Simulation summary

β-cristobalite SiO2 (Fd-3m) by PBE+D3(BJ) (remark: doubtful) -> hole conductivity effective mass (directional harmonic mean) 1.329 m_0
Hf2S3O (P21) by PBE -> hole conductivity effective mass (directional harmonic mean) 0.549 m_0
Ta3NbN4 (C2), [010]–[100] shear strain: +2.25% by r2SCAN -> hole conductivity effective mass (directional harmonic mean) 0.185 m_0, strain energy per atom 4.098 meV atom⁻¹, tangential stress 5.386 GPa
Pb2TiSnO6 (P4/mmm), at 9 GPa by mBJ (remark: doubtful) -> hole conductivity effective mass (directional harmonic mean) 0.581 m_0
AlB2P2Sb (P3m1) by PBE -> hole conductivity effective mass (directional harmonic mean) 0.283 m_0, VRH shear modulus G 73.70 GPa, Young's modulus (Voigt–Reuss–Hill average) 177.9 GPa, elastic tensor component C11 199.2 GPa, elastic tensor component C12 48.63 GPa
HfZrO4 (P-4m2) by mBJ -> hole conductivity effective mass (directional harmonic mean) 1.587 m_0
GeSc2Se2Te2 (I-4m2) by PBEsol (remark: doubtful: the gap is so narrow that the bands may be inverted) -> hole conductivity effective mass (directional harmonic mean) 0.243 m_0
YSc3Al2N6 (C2) by r2SCAN -> hole conductivity effective mass (directional harmonic mean) 0.415 m_0
WMoO6 (P21/m), uniaxial [010] strain of -1.6% by rev-vdW-DF2 -> hole conductivity effective mass (directional harmonic mean) 1.758 m_0, strain energy per atom 2.475 meV atom⁻¹, stress along the uniaxial loading direction (positive for tension) -3.849 GPa
KLaNBr (R3m) by r2SCAN+D4 (remark: doubtful) -> hole conductivity effective mass (directional harmonic mean) 1.404 m_0
ZrTi3O8 (P2/m) by vdW-DF-cx -> hole conductivity effective mass (directional harmonic mean) 2.182 m_0
wurtzite BeSe (P63mc) by AM05 -> hole conductivity effective mass (directional harmonic mean) 0.443 m_0
Cs2PbSnCl6 (P4/mmm) by PBEsol -> hole conductivity effective mass (directional harmonic mean) 0.149 m_0
TiO2 (Fd-3m), +2.4% biaxial strain in the (001) plane, other dimensions held by GFN1-xTB (tight binding) (remark: doubtful) -> hole conductivity effective mass (directional harmonic mean) 2.403 m_0; vs lab value: unstrained TiO2 (anatase, I41/amd): hole mass 0.8 m_e
antiperovskite Na3OCl, at the lattice parameters of Na3OBr by PBE+D3 -> hole conductivity effective mass (directional harmonic mean) 1.766 m_0
3C-AlN, biaxial ε∥ = +2%, (111) plane by WC -> hole conductivity effective mass (directional harmonic mean) 0.627 m_0
TiGeSiO6 (P2), biaxial ε∥ = -3%, (001) plane by r2SCAN (remark: doubtful) -> hole conductivity effective mass (directional harmonic mean) 2.575 m_0, strain energy per atom 13.21 meV atom⁻¹
MgCdS2 (R-3m) by LDA (remark: doubtful) -> hole conductivity effective mass (directional harmonic mean) 0.725 m_0
Mg2Cd2ZnHgTe6 (C2), biaxial ε∥ = -0.5%, (100) plane by PBE+D3(BJ) -> hole conductivity effective mass (directional harmonic mean) 0.177 m_0
HfSn3O8 (Cmmm) by PBE -> hole conductivity effective mass (directional harmonic mean) 1.633 m_0
SnSi5C4Ge2 (R3) by mBJ -> hole conductivity effective mass (directional harmonic mean) 0.433 m_0
TiSiC2 (P3m1), at the lattice parameters of ZrSiC2 by GLLB-SC -> hole conductivity effective mass (directional harmonic mean) 0.692 m_0
NaNF6 (Fm-3m) by PBEsol (remark: doubtful) -> hole conductivity effective mass (directional harmonic mean) 6.338 m_0
KLaZr2O6 (I-42m), biaxial ε∥ = -2.4%, (001) plane by r2SCAN+rVV10 -> hole conductivity effective mass (directional harmonic mean) 1.322 m_0